Calculated properties

At the LDA level, rutile-phase TiO2 with 1 substitutional Ge on the Ti sublattice per 8-formula-unit supercell (zero applied stress) (remark: not checked against measurements) shows an energy above the phase-separated mixture of 0.875 rutile TiO2 and 0.125 rutile GeO2 of 30.3 meV per formula unit.